First-principles data

According to r2SCAN, Hf5Fe4Co in P4/mmm has a principal component of the electric field gradient at the cobalt site of 1.05 ×10²¹ V/m², an EFG asymmetry (Co) of 0.14, a size of the Co NMR quadrupolar coupling CQ of 10.7 MHz and a Co NQR frequency ν_NQR (highest line) of 2.29 MHz.